diamond cubic Si [Fd-3m], As–C complex (As_Si–C_i), charge -1, Cs symmetry, local vibrational mode: the highest of 2 by PBEsol at r2SCAN's lattice => harmonic frequency calculated in the 64-atom host supercell with one k-point 962 cm-1
Ru(0001) with no preadsorbed species, band of the up-and-down vibration of H bonded to three Ru (one mode per cell) at the reacting site before the step F* + H* → HF (earlier: HF dissociates at a bond to H), simulation cell of 1.0 nm² by rev-vdW-DF2 (remark: such values missed their lab check in r2SCAN+rVV10) => vibrational frequency in the harmonic approximation 1103 cm-1
gaseous PdCl2⁺, quartet, cation of: palladium dichloride by ωB97X-D3(BJ) => harmonic wavenumber of normal mode 1 of 4 in order of increasing frequency 75 cm-1, harmonic wavenumber of normal mode 2 of 4 in order of increasing frequency 75 cm-1, harmonic wavenumber of normal mode 3 of 4 in order of increasing frequency 291 cm-1, harmonic wavenumber of normal mode 4 of 4 in order of increasing frequency 357 cm-1
beta-Ga2O3 [C2/m], interstitial C, charge 0, at a 3-fold site of O, C1 symmetry, local vibrational mode: the 2nd highest of 2, an asymmetric Ga-C-Ga stretch by PBEsol at r2SCAN's lattice (remark: its lab check passed, but had no case like this) => vibrational frequency in the harmonic approximation 853 cm-1
alpha-quartz SiO2 [P3221], F–F complex (F_O–F_i), charge 0, C1 symmetry, local vibrational mode: the highest of 2, mainly a stretch of Si-F, in a phonon gap by HSE06 at r2SCAN's lattice (remark: its lab check passed, but had no case like this) => vibrational frequency in the harmonic approximation 951 cm-1
hydroxylated α-Al2O3(0001) surface with 15.3 bridging OH groups per nm², band of the O-H stretch of hydrogen-bonded OH bonded to two Al (the lower in wavenumber of 2 such; one mode per cell) at the reacting site after the step O-H* + MoCl5 → O-MoCl4* + HCl, simulation cell of 1.4 nm² by rev-vdW-DF2 (remark: such values missed their lab check in r2SCAN+rVV10; the product may have lower forms) => vibrational frequency in the harmonic approximation 3415 cm-1
β-Si3N4(0001) with 6.0 NH2 and 6.0 NH per nm², gain peak (mostly the antisymmetric deformation of CH3 bonded to C) in the infrared difference spectrum (after less before, reacting groups only, field normal to the surface, 20 cm-1 line width) of the step N-H* + Hf(MeCp)2Me(OMe) → N-Hf(MeCp)2(OMe)* + CH4, 1.5 nm² cell by r2SCAN+rVV10 (remark: such values missed their lab check in r2SCAN+rVV10; the product may have lower forms) => vibrational frequency in the harmonic approximation 1491 cm-1
4H-SiC, Sc–C complex (Sc_Si–C_i), 4H polytype, charge -1, Cs symmetry, local vibrational mode: the 3rd highest of 3, mostly of atoms other than the defect's C, in a phonon gap by HSE06 at r2SCAN's lattice (remark: its lab check passed, but had no case like this) => vibrational frequency in the harmonic approximation 673 cm-1
InGaZnO4 (indium gallium zinc oxide) [P2/m], interstitial O (O_i), Ga and Zn ordered in rows, charge 0, C1 but nearly Cs symmetry, local vibrational mode: the only one, mainly a stretch of O-O by HSE06 at r2SCAN's lattice (remark: its lab check passed, but had no case like this) => vibrational frequency in the harmonic approximation 1081 cm-1
H/Ge(110) (H-capped everywhere but the reacting site), band of the scissor of PH2 bonded to Ge (one mode per cell) at the reacting site after the step PH3(g) → PH2* + H* (at two bonded surface atoms (bare Ge and bare Ge)), simulation cell of 1.4 nm² by r2SCAN+rVV10 (remark: the product may have lower forms) => vibrational frequency in the harmonic approximation 1075 cm-1, harmonic wavenumber with deuterium substituted for hydrogen 771 cm-1
gaseous MoS3, name: molybdenum trisulfide by ωB97X-D3(BJ) => harmonic wavenumber of normal mode 1 of 6 in order of increasing frequency 167 cm-1, harmonic wavenumber of normal mode 2 of 6 in order of increasing frequency 195 cm-1, harmonic wavenumber of normal mode 3 of 6 in order of increasing frequency 195 cm-1, harmonic wavenumber of normal mode 4 of 6 in order of increasing frequency 586 cm-1, harmonic wavenumber of normal mode 5 of 6 in order of increasing frequency 593 cm-1, harmonic wavenumber of normal mode 6 of 6 in order of increasing frequency 593 cm-1
hydroxylated MgO(111), with 13.1 bridging OH per nm², band of the rock of CH3 bonded to Si (the 2nd highest in wavenumber of 3 such; 2 modes per cell) at the reacting site after the step O-H* + SiMe3(NMe2) → O-SiMe3* + HNMe2, simulation cell of 0.9 nm² by GGA-PBEsol (remark: such values missed their lab check in r2SCAN+rVV10; the product may have lower forms) => harmonic vibrational frequency (intensity-weighted average) 731 cm-1
m-ZrO2, C–Mg complex (CO–MgZr), charge +2, at a 3-fold site of O, C1 symmetry, local vibrational mode: the 3rd highest of 3 by RPBE at r2SCAN's lattice (remark: its lab check passed, but had no case like this; may lie within the host's longitudinal optical band) => vibrational frequency in the harmonic approximation 798 cm-1
ordered Hf0.5Zr0.5O2 [Pc], N replacing O (NO), polar orthorhombic phase, Hf and Zr in alternate (001) planes, charge +3, at a 3-fold site of O, C1 symmetry, local vibrational mode: the highest of 2, mainly a stretch of O-N by PBEsol at r2SCAN's lattice (remark: its lab check passed, but had no case like this; the structure may be metastable in r2SCAN) => vibrational frequency in the harmonic approximation 934 cm-1
Cu(111) with no preadsorbed species, band of the bend of NH bonded to C and two Cu (the highest in wavenumber of 4 such; one mode per cell) at the reacting site after the step aniline → NHPh* + H* (aniline dissociates at a bond to H), simulation cell of 0.9 nm² by r2SCAN+rVV10 (remark: such values missed their lab check in r2SCAN+rVV10; the product may have lower forms) => vibrational frequency in the harmonic approximation 1207 cm-1, harmonic wavenumber with deuterium substituted for hydrogen 942 cm-1
hafnon (HfSiO4), Si–H complex (Si_Hf–H_i), charge -1, C1 symmetry, local vibrational mode: the 4th highest of 4, mainly a stretch of O-Si, in a phonon gap by r²SCAN (remark: its lab check passed, but had no case like this) => vibrational frequency in the harmonic approximation 725 cm-1, harmonic frequency with the defect's ²⁸Si replaced by ³⁰Si 720 cm-1, ¹⁸O-labelled mode wavenumber in the harmonic approximation (label replacing one ¹⁶O at 1.72 Å from the Si of the defect) 711 cm-1
gaseous PbOCl2⁻, doublet, anion of: dichlorooxolead by ωB97X-D3(BJ) => harmonic wavenumber of normal mode 1 of 6 in order of increasing frequency 89 cm-1, harmonic wavenumber of normal mode 2 of 6 in order of increasing frequency 94 cm-1, harmonic wavenumber of normal mode 3 of 6 in order of increasing frequency 118 cm-1, harmonic wavenumber of normal mode 4 of 6 in order of increasing frequency 247 cm-1, harmonic wavenumber of normal mode 5 of 6 in order of increasing frequency 271 cm-1, harmonic wavenumber of normal mode 6 of 6 in order of increasing frequency 440 cm-1
wurtzite GaN, O–H complex (O_N–H_i), charge 0, Cs symmetry, local vibrational mode: the 2nd highest of 4 by PBEsol at r2SCAN's lattice => vibrational frequency in the harmonic approximation 1223 cm-1
gaseous WO2, name: tungsten dioxide by ωB97X-D3(BJ) => harmonic wavenumber of normal mode 1 of 3 in order of increasing frequency 342 cm-1, harmonic wavenumber of normal mode 2 of 3 in order of increasing frequency 1042 cm-1, harmonic wavenumber of normal mode 3 of 3 in order of increasing frequency 1095 cm-1
hydroxylated monoclinic HfO2(-111), with 2.3 terminal OH and 2.3 bridging OH per nm², band of the antisymmetric C-F stretch of CF bonded to C and two F (mixed with the skeletal bend at C bonded to C and three F; the lower in wavenumber of 2 such; one mode per cell) at the reacting site after the step OH* + CF3COOH → O2CCF3* + H2O, 1.3 nm² cell by rev-vdW-DF2 (remark: such values missed their lab check in r2SCAN+rVV10; the product may have lower forms) => vibrational frequency in the harmonic approximation 1078 cm-1
fluorinated wurtzite ZnO(10-10), with 11.9 F per nm², band of the symmetric Zn-F stretch of F bonded to two Zn (mixed with the skeletal bend at Zn bonded to two F and two O; 4 modes per cell), simulation cell of 1.3 nm² by GGA-PBEsol (remark: such values missed their lab check in r2SCAN+rVV10) => harmonic vibrational frequency (intensity-weighted average) 428 cm-1
gaseous TeHI⁻, doublet, anion of: hydridoiodotellurium by ωB97X-D3(BJ) => harmonic wavenumber of normal mode 1 of 3 in order of increasing frequency 111 cm-1, harmonic wavenumber of normal mode 2 of 3 in order of increasing frequency 328 cm-1, harmonic wavenumber of normal mode 3 of 3 in order of increasing frequency 2187 cm-1
gaseous FeOBr2⁺, sextet, rearranged, cation of: dibromooxoiron by ωB97X-D3(BJ) => harmonic wavenumber of normal mode 1 of 6 in order of increasing frequency 30 cm-1, harmonic wavenumber of normal mode 2 of 6 in order of increasing frequency 74 cm-1, harmonic wavenumber of normal mode 3 of 6 in order of increasing frequency 161 cm-1, harmonic wavenumber of normal mode 4 of 6 in order of increasing frequency 372 cm-1, harmonic wavenumber of normal mode 5 of 6 in order of increasing frequency 635 cm-1, harmonic wavenumber of normal mode 6 of 6 in order of increasing frequency 695 cm-1
hydroxylated bixbyite In2O3(111) surface with 3.4 bridging OH/nm², band of the Mo-Cl stretch of Cl bonded to Mo (mixed with the skeletal bend at Mo bonded to Cl and three O; one mode per cell) at the reacting site after the step O-H* + MoO2Cl2 → O-MoO2Cl* + HCl, simulation cell of 1.8 nm² by rev-vdW-DF2 (remark: such values missed their lab check in r2SCAN+rVV10; the product may have lower forms) => vibrational frequency in the harmonic approximation 440 cm-1